{"compound": "Cs3Tb2Br9", "space_group": "No. 167", "method": "r²SCAN+rVV10", "mean Bader basin volume V_Bader of Cs [Å^3]": 39.2, "mean Bader basin volume V_Bader of Tb [Å^3]": 16.5, "mean Bader basin volume V_Bader of Br [Å^3]": 39.5}
{"compound": "Cs5Se3", "space_group": "I4/m", "method": "r²SCAN+rVV10", "mean Bader basin volume V_Bader of Cs [Å^3]": 38.1, "mean Bader basin volume V_Bader of Se [Å^3]": 44.7}
{"compound": "Sr2Ga7Si", "space_group": "No. 115", "method": "r2SCAN meta-GGA", "mean Bader basin volume V_Bader of Sr [Å^3]": 19.3, "mean Bader basin volume V_Bader of Ga [Å^3]": 21.0, "mean Bader basin volume V_Bader of Si [Å^3]": 22.8}
{"compound": "LiAg2PSe4", "space_group": "I-4", "method": "r2SCAN meta-GGA", "mean Bader basin volume V_Bader of Li [Å^3]": 3.8, "mean Bader basin volume V_Bader of Ag [Å^3]": 23.9, "mean Bader basin volume V_Bader of P [Å^3]": 15.4, "mean Bader basin volume V_Bader of Se [Å^3]": 31.7}
{"compound": "Pb3Nb4O13", "space_group": "No. 160", "method": "r2SCAN meta-GGA", "mean Bader basin volume V_Bader of Pb [Å^3]": 23.5, "mean Bader basin volume V_Bader of Nb [Å^3]": 9.1, "mean Bader basin volume V_Bader of O [Å^3]": 14.4}
{"compound": "Ba8Se3S4", "space_group": "No. 12", "method": "r²SCAN+rVV10", "mean Bader basin volume V_Bader of Ba [Å^3]": 30.8, "mean Bader basin volume V_Bader of Se [Å^3]": 42.2, "mean Bader basin volume V_Bader of S [Å^3]": 38.3}
{"compound": "Ce2Th3O9", "space_group": "No. 119", "method": "r²SCAN+U", "mean Bader basin volume V_Bader of Ce [Å^3]": 20.4, "mean Bader basin volume V_Bader of Th [Å^3]": 17.2, "mean Bader basin volume V_Bader of O [Å^3]": 14.3}
{"compound": "ordered PbHf0.2Ti0.8O3", "space_group": "No. 8", "method": "r2SCAN meta-GGA", "mean Bader basin volume V_Bader of Pb [Å^3]": 19.9, "mean Bader basin volume V_Bader of Hf [Å^3]": 10.1, "mean Bader basin volume V_Bader of Ti [Å^3]": 7.2, "mean Bader basin volume V_Bader of O [Å^3]": 12.8}